Q: What does rev-vdW-DF2 on r²SCAN+rVV10 geometries give for H (one atom) on suspended graphene containing a divacancy (remark: barely checked against measurements; bonds of the sheet break open)?
A: The energy relative to ½ H2, at its deepest site is 0.10 eV and the deepest-site energy referenced to an adatom on the defect-free sheet is -1.37 eV.